First-principles data

## amorphous InGaZnO4 (cooled at 3 K/ps), In atom (bonded to 6 O at 2.13 to 2.22 Å), defect-free, quenched sample 2
LAK on r²SCAN geometries results
remark: such values missed their lab check, which had only other elements; a learned potential made the glass
QCC C_Q for In-115: -118 MHz